Calculated properties

DFT-r2SCAN run on Sr₃AlAs₃ in Cmce, no. 64, -4.5% strain along the [100] axis, no transverse cell relaxation finished: effective mass of electrons = 0.49 m0